{"compound": "Ca5(BO3)3F", "space_group": "Cm", "system": "Va(F) defect", "method": "HSE", "(+1/0) charge transition level above the VBM [eV]": 3.55, "(+1/0) charge transition level below the CBM [eV]": 2.49, "(0/-1) charge transition level above the VBM [eV]": 5.11, "(0/-1) charge transition level below the CBM [eV]": 0.93}